Calculations on R8 Ge (space group R-3) with SCAN (remark: doubtful: it includes the strain energy of another functional's geometry) yield an energy relative to the lonsdaleite phase of 152.1 meV/atom.

With PBE, we obtain for cubic Si (space group Ia-3, cubic) an energy relative to the lonsdaleite phase of 146.3 meV/atom.